With TPSS, we obtain for monoclinic PbSnSi2O8 in Pm, No. 6 a harmonic mean of the directional hole effective masses of 2.465 m0.
Calculations on cubic perovskite CdCsF3 with r2SCAN+D3(BJ) yield a computed lowest direct bandgap of 5.328 eV.